First-principles data

LaYGaAl [F-43m], neutral La-on-Y antisite, 32-atom cell | GGA-PBEsol | D(E) averaged from about 0.4 eV below to about 0.4 eV above EF 0.536 states/eV per atom
SrAuBiSe₃ [P2₁/m] | HISS | calculated E_gap (HOMO-LUMO) 0.000 eV
TiTaCo₂ [P4/mmm], Vac_{Co} (q = 0) center, 32-site supercell | MGGAC | D(E) averaged from about 0.4 eV below to about 0.4 eV above EF 0.712 states/eV per atom
Y₅NiPb₃ [P6₃/mcm], Pb_{Y} (q = 0) center (8-fold site), 36-site supercell | r2SCAN meta-GGA | D(E) averaged from about 0.4 eV below to about 0.4 eV above EF 0.607 states/eV per atom
CsCl-type PdMg [Pm-3m] | HSE06 hybrid DFT | D(E) averaged from about 0.4 eV below to about 0.4 eV above EF 0.289 states/eV per atom
CsHg₂InSe₄ [I222], S_{Se} center, 1 in every 16 substituted | r2SCAN+D4 (remark: doubtful: it includes the strain energy of another functional's geometry) | ΔE_sub -0.12 eV
PtIn₂ [I4/mcm] | HSE06 hybrid DFT | D(E) averaged from about 0.2 eV below to about 0.2 eV above EF 0.333 states/eV per atom
HgSbAs [R3m] | GGA-PBEsol | a 3.896 Å | lattice constant c 17.87 Å | mass density 8.427 g/cm³ | nearest-neighbor distance averaged over all atoms 2.834 Å | shortest interatomic contact 2.728 Å